Q: What does DFT-r2SCAN give for La$_4$Fe$_3$In$_{16}$ [P4/mmm]?
A: The In 5s orbital occupancy per atom is 1.1, the centroid of the occupied In 5s PDOS (E$_F$ = 0) is -5.56 eV, the In 5p orbital occupancy per atom is 2.0 and the centroid of the occupied In 5p PDOS (E$_F$ = 0) is -2.86 eV.

Task: estimate the DFT-r2SCAN result for Be$_4$B$_6$O$_{12}$S [I-43m].
Answer: B 2p orbital occupancy per atom 1.1, mean energy of the filled boron 2p states measured from the valence band edge -6.18 eV, O 2p orbital occupancy per atom 4.9, mean energy of the filled oxygen 2p states measured from the valence band edge -4.14 eV, S 3p orbital occupancy per atom 4.6 and mean energy of the filled sulfur 3p states measured from the valence band edge -0.48 eV

Q: What does DFT-r2SCAN give for Ba$_3$Sr$_4$Au$_4$ [Immm]?
A: The Ba 5p orbital occupancy per atom is 6.0, the centroid of the occupied Ba 5p PDOS (E$_F$ = 0) is -14.50 eV, the Au 5d orbital occupancy per atom is 9.9 and the centroid of the occupied Au 5d PDOS (E$_F$ = 0) is -4.61 eV.

Task: estimate the r2SCAN+rVV10 result for C$_4$H$_{16}$Br$_3$CeO$_4$ [P-1].
Answer: C 2p orbital occupancy per atom 3.0, mean energy of the filled carbon 2p states measured from the valence band edge -6.82 eV, O 2p orbital occupancy per atom 4.4, mean energy of the filled oxygen 2p states measured from the valence band edge -6.05 eV, Br 4p orbital occupancy per atom 5.5 and mean energy of the filled bromine 4p states measured from the valence band edge -2.80 eV

Q: What does r2SCAN+U+rVV10 give for KYVBr6 [P-31c]?
A: The K 3p orbital occupancy per atom is 6.0, the mean energy of the filled potassium 3p states measured from the valence band edge is -13.17 eV, the Y 4d orbital occupancy per atom is 1.6, the V 3d orbital occupancy per atom is 3.6, the mean energy of the filled vanadium 3d states measured from the valence band edge is -0.73 eV and the Br 4p orbital occupancy per atom is 5.5.

Q: What does r2SCAN+U give for La$_3$GdCu$_2$O$_8$ [P4mm]?
A: The La 5d orbital occupancy per atom is 1.2, the mean energy of the filled lanthanum 5d states measured from the valence band edge is -2.15 eV, the La 4f orbital occupancy per atom is 0.2, the mean energy of the filled lanthanum 4f states measured from the valence band edge is -1.13 eV, the Gd 5d orbital occupancy per atom is 1.2 and the mean energy of the filled gadolinium 5d states measured from the valence band edge is -2.20 eV.

Q: What does r2SCAN+rVV10 give for YSeBr [Pmmn]?
A: The Y 4d orbital occupancy per atom is 1.7, the Se 4p orbital occupancy per atom is 4.7, the mean energy of the filled selenium 4p states measured from the valence band edge is -1.48 eV, the Br 4p orbital occupancy per atom is 5.4 and the mean energy of the filled bromine 4p states measured from the valence band edge is -2.19 eV.

Task: estimate the DFT-r2SCAN result for Ag$_2$SO$_3$ (silver sulfite) [P2$_1$/c].
Answer: Ag 4d orbital occupancy per atom 9.9, mean energy of the filled silver 4d states measured from the valence band edge -2.44 eV, S 3p orbital occupancy per atom 2.1, mean energy of the filled sulfur 3p states measured from the valence band edge -6.74 eV, O 2p orbital occupancy per atom 4.9 and mean energy of the filled oxygen 2p states measured from the valence band edge -4.42 eV

Q: What does r2SCAN+U+rVV10 give for Ag$_4$MnCl$_6$F [F-43m]?
A: The F 2p orbital occupancy per atom is 5.8 and the centroid of the occupied F 2p PDOS (E$_F$ = 0) is -3.82 eV.

Task: estimate the DFT-r2SCAN result for Ba4Ag3Te [Pm].
Answer: Ba 5p orbital occupancy per atom 6.0, centroid of the occupied Ba 5p PDOS (E$_F$ = 0) -14.59 eV, Ag 4d orbital occupancy per atom 9.9, centroid of the occupied Ag 4d PDOS (E$_F$ = 0) -4.95 eV, Te 5s orbital occupancy per atom 1.9 and centroid of the occupied Te 5s PDOS (E$_F$ = 0) -11.62 eV

Q: What does r2SCAN+U+rVV10 give for NaCu$_2$MnBr$_6$ [C2/c]?
A: The Cu 3d orbital occupancy per atom is 9.6, the centroid of the occupied Cu 3d PDOS (E$_F$ = 0) is -1.42 eV, the Mn 3d orbital occupancy per atom is 5.2, the centroid of the occupied Mn 3d PDOS (E$_F$ = 0) is -3.97 eV, the Br 4p orbital occupancy per atom is 5.6 and the centroid of the occupied Br 4p PDOS (E$_F$ = 0) is -2.78 eV.

Q: What does r2SCAN+rVV10 give for Cs$_2$Sc$_2$PaTe$_6$ [C2/m]?
A: The Te 5s orbital occupancy per atom is 1.7, the mean energy of the filled tellurium 5s states measured from the valence band edge is -11.05 eV, the Te 5p orbital occupancy per atom is 4.7 and the mean energy of the filled tellurium 5p states measured from the valence band edge is -2.56 eV.

Task: estimate the r2SCAN+rVV10 result for Ba$_5$IrBr$_5$ [C2/m].
Answer: Ba 5p orbital occupancy per atom 5.9, mean energy of the filled barium 5p states measured from the valence band edge -14.75 eV, Ir 5d orbital occupancy per atom 8.8, mean energy of the filled iridium 5d states measured from the valence band edge -2.14 eV, Br 4p orbital occupancy per atom 5.8 and mean energy of the filled bromine 4p states measured from the valence band edge -5.72 eV

Task: estimate the DFT-r2SCAN result for Zr6RhS2 [Pnnm].
Answer: Zr 4d orbital occupancy per atom 3.1, centroid of the occupied Zr 4d PDOS (E$_F$ = 0) -1.96 eV, Rh 4d orbital occupancy per atom 8.2, centroid of the occupied Rh 4d PDOS (E$_F$ = 0) -3.28 eV, S 3p orbital occupancy per atom 4.5 and centroid of the occupied S 3p PDOS (E$_F$ = 0) -5.75 eV

Q: What does DFT-r2SCAN give for Ba$_2$ZnGe$_2$ [C2/m]?
A: The Ge 4p orbital occupancy per atom is 3.8 and the centroid of the occupied Ge 4p PDOS (E$_F$ = 0) is -2.04 eV.

Task: estimate the DFT-r2SCAN result for VNi$_4$Pd$_2$ [P1].
Answer: V 3d orbital occupancy per atom 3.8, centroid of the occupied V 3d PDOS (E$_F$ = 0) -2.55 eV, Ni 3d orbital occupancy per atom 8.8, centroid of the occupied Ni 3d PDOS (E$_F$ = 0) -2.01 eV, Pd 4d orbital occupancy per atom 9.3 and centroid of the occupied Pd 4d PDOS (E$_F$ = 0) -3.70 eV

Task: estimate the DFT-r2SCAN result for CuAlAsO [P4/nmm].
Answer: As 4p orbital occupancy per atom 3.8, centroid of the occupied As 4p PDOS (E$_F$ = 0) -3.18 eV, O 2p orbital occupancy per atom 5.1 and centroid of the occupied O 2p PDOS (E$_F$ = 0) -6.82 eV

Task: estimate the r2SCAN+rVV10 result for C20H18F8I2N4O2 [P-1].
Answer: N 2p orbital occupancy per atom 3.7, mean energy of the filled nitrogen 2p states measured from the valence band edge -4.23 eV, I 5p orbital occupancy per atom 4.9, mean energy of the filled iodine 5p states measured from the valence band edge -1.09 eV, F 2p orbital occupancy per atom 5.2 and mean energy of the filled fluorine 2p states measured from the valence band edge -6.15 eV

Task: estimate the DFT-r2SCAN result for LaPd$_5$InP$_2$ [P4/mmm].
Answer: La 5d orbital occupancy per atom 2.1, centroid of the occupied La 5d PDOS (E$_F$ = 0) -3.62 eV, La 4f orbital occupancy per atom 0.2, centroid of the occupied La 4f PDOS (E$_F$ = 0) -2.75 eV, Pd 4d orbital occupancy per atom 9.3 and centroid of the occupied Pd 4d PDOS (E$_F$ = 0) -3.37 eV

Task: estimate the r2SCAN+U result for MgCr$_2$Ge$_4$O$_{12}$ [C2].
Answer: O 2p orbital occupancy per atom 5.1 and mean energy of the filled oxygen 2p states measured from the valence band edge -3.53 eV

Task: estimate the r2SCAN+rVV10 result for Cs$_2$HgSn$_3$S$_8$ [P2$_1$2$_1$2$_1$].
Answer: Sn 5p orbital occupancy per atom 2.0, S 3p orbital occupancy per atom 4.7 and mean energy of the filled sulfur 3p states measured from the valence band edge -1.79 eV

Q: What does r2SCAN+rVV10 give for BaPt2Bi2 [P21/m]?
A: The Ba 5p orbital occupancy per atom is 6.0, the centroid of the occupied Ba 5p PDOS (E$_F$ = 0) is -13.70 eV, the Pt 5d orbital occupancy per atom is 9.2, the centroid of the occupied Pt 5d PDOS (E$_F$ = 0) is -3.11 eV, the Bi 6s orbital occupancy per atom is 1.8 and the centroid of the occupied Bi 6s PDOS (E$_F$ = 0) is -11.25 eV.

Q: What does r2SCAN+rVV10 give for Cs$_2$ZnSe$_2$ [Ibam]?
A: The Cs 5p orbital occupancy per atom is 6.0, the mean energy of the filled cesium 5p states measured from the valence band edge is -8.26 eV, the Zn 3d orbital occupancy per atom is 10, the mean energy of the filled zinc 3d states measured from the valence band edge is -5.88 eV, the Se 4p orbital occupancy per atom is 5.3 and the mean energy of the filled selenium 4p states measured from the valence band edge is -1.16 eV.

Q: What does DFT-r2SCAN give for BaCuAuSn2 [I-4m2]?
A: The Ba 5p orbital occupancy per atom is 6.0, the centroid of the occupied Ba 5p PDOS (E$_F$ = 0) is -13.59 eV, the Cu 3d orbital occupancy per atom is 9.8, the centroid of the occupied Cu 3d PDOS (E$_F$ = 0) is -2.83 eV, the Au 5d orbital occupancy per atom is 9.7 and the centroid of the occupied Au 5d PDOS (E$_F$ = 0) is -4.92 eV.